DFT results

| Formula | Space group | System | Functional | Remark | Formation energy E_f [eV] |
|---|---|---|---|---|---|
| TiVCrMn | F-43m | neutral antisite Cr on the vanadium sublattice, 32 atoms per supercell, pure elements as reference | MACE-MPA-0 (machine-learned potential) | - | 0.32 |
| InAl6P4As3 | R3m | neutral vacancy on the As sublattice (site 3 of 3), 42 atoms per supercell, pure elements as reference | DFT (r2SCAN) | - | 4.46 |
| K2TiRuO6 | Fm-3m | neutral antisite Ru on the Ti sublattice, 40 atoms per supercell, pure elements as reference | SCAN+rVV10 | doubtful: it includes the strain energy of another functional's geometry | 6.70 |
| Ga7AlAs7Sb | R3m | neutral Sb-on-Ga antisite (site 3 of 7), 48-atom cell, from the pure elements | hybrid DFT (HSE06) | doubtful: it includes the strain energy of another functional's geometry | 2.85 |
| Cs2SnHgBr6 | Fm-3m | neutral Cs vacancy, 40-atom cell, from the pure elements | MS1 | doubtful: it includes the strain energy of another functional's geometry | 3.45 |
| ZrPtAl | P-62c | neutral antisite Zr on the Pt sublattice (next to 6 Al and 3 Zr), 36 atoms per supercell, pure elements as reference | PET-OMAD-S (machine-learned potential) | - | 3.79 |
| Cd4ZnTe5 | I-4 | neutral Zn-on-Cd antisite, 30-atom cell, from the pure elements | DFT-PBEsol | - | 0.03 |
| TiNb3C3 | R3m | neutral Ti vacancy, 28-atom cell, from the pure elements | DFT-PBEsol | - | 5.22 |
| Al3BN2P2 | P3m1 | neutral antisite B on the Al sublattice (site 2 of 3), 32 atoms per supercell, pure elements as reference | DFT (r2SCAN) | - | 3.84 |
| TaNbMo2C3 | R3m | neutral vacancy on the Mo sublattice (3-fold site), 28 atoms per supercell, pure elements as reference | DFT-PBEsol | - | 2.30 |
| La2Rh4Ge3Si | P-4m2 | neutral Ge-on-Rh antisite (site 1 of 3), 40-atom cell, from the pure elements | PET-MAD-S 1.6 (machine-learned potential) | - | 1.70 |
| TaW2MoSe8 | P-6m2 | neutral vacancy on the W sublattice, 36 atoms per supercell, pure elements as reference | rVV10 | - | 4.17 |
| K2Sb2SeTe3 | P1 | neutral antisite Se on the Sb sublattice (site 1 of 2), 32 atoms per supercell, pure elements as reference | r²SCAN+rVV10 | - | 1.28 |
| Ca3Cu2Mn2Sb4 | P-3m1 | neutral Sb-on-Ca antisite (9-fold site), 33-atom cell, from the pure elements | hybrid DFT (HSE06) | doubtful: it includes the strain energy of another functional's geometry | 4.06 |
| K2SrThS4 | P2/m | neutral vacancy on the K sublattice (site 1 of 2), 48 atoms per supercell, pure elements as reference | hybrid DFT (HSE06) | doubtful: it includes the strain energy of another functional's geometry | 3.94 |
| Hg2SSe | P3m1 | neutral antisite S on the Se sublattice, 36 atoms per supercell, pure elements as reference | PET-OMat-S (machine-learned potential) | - | 0.13 |
| MgRuFeP2 | I-4m2 | neutral vacancy on the Ru sublattice, 25 atoms per supercell, pure elements as reference | DFT-PBEsol | - | 1.33 |
| SrAlSi2 | P-3m1 | neutral vacancy on the Sr sublattice, 32 atoms per supercell, pure elements as reference | DFT-PBEsol | - | 3.22 |
| Pd4Zn2GaSn | P4/mmm | neutral Pd vacancy, 32-atom cell, from the pure elements | r²SCAN+SOC | - | 0.99 |
| W5Mo3 | Pmm2 | neutral vacancy on the W sublattice (site 1 of 5), in the tungsten-rich limit, using a cell of 32 atoms | DFT-PBEsol | - | 3.47 |
| Sr2Ir2InSi | P4mm | neutral vacancy on the Sr sublattice (9-fold site), 24 atoms per supercell, pure elements as reference | DFT (r2SCAN) | - | 1.55 |
| Cs2TlCl5 | I4mm | neutral Cl vacancy (1-fold site), 32-atom cell, from the pure elements | BEEF-vdW | doubtful: it includes the strain energy of another functional's geometry | 1.44 |
| SrMgLaIn | F-43m | neutral vacancy on the La sublattice, 32 atoms per supercell, pure elements as reference | hybrid DFT (HSE06) | doubtful: it includes the strain energy of another functional's geometry | 1.40 |
| RhPt2B | Pmmn | neutral Pt-on-Rh antisite, 32-atom cell, from the pure elements | hybrid DFT (HSE06) | doubtful: it includes the strain energy of another functional's geometry | 0.02 |
| Hf5ZrC6 | P-3m1 | neutral vacancy on the C sublattice (site 1 of 3), 36 atoms per supercell, pure elements as reference | hybrid DFT (HSE06) | doubtful: it includes the strain energy of another functional's geometry | 0.81 |
| TaNbRu4Co2 | Pmm2 | neutral vacancy on the Ru sublattice (site 3 of 4), 32 atoms per supercell, pure elements as reference | PET-OMat-S (machine-learned potential) | - | 2.04 |
| KTe3O6F | R-3 | neutral F vacancy, 44-atom cell, from the pure elements | BEEF-vdW | doubtful: it includes the strain energy of another functional's geometry | 4.40 |
| Zr3PbO8 | I-42m | neutral vacancy on the Zr sublattice (4-fold site), 24 atoms per supercell, pure elements as reference | SCAN+rVV10 | doubtful: it includes the strain energy of another functional's geometry | 16.78 |
| Mg2Pt5Au | Pbam | neutral vacancy on the Mg sublattice, 32 atoms per supercell, pure elements as reference | DFT-PBEsol | - | 3.42 |
| MgRh3Zn2O8 | R-3m | neutral vacancy on the O sublattice (next to 3 Rh and 1 Zn), 28 atoms per supercell, pure elements as reference | DFT-PBEsol | - | 3.00 |
| HfWTi2O8 | C2 | neutral Hf-on-Ti antisite, 36-atom cell, from the pure elements | DFT (r2SCAN) | - | -1.04 |
| Ta2W2Ru | I4/mmm | neutral antisite Ru on the Ta sublattice, 25 atoms per supercell, pure elements as reference | SevenNet-l3i5 (machine-learned potential) | - | -0.14 |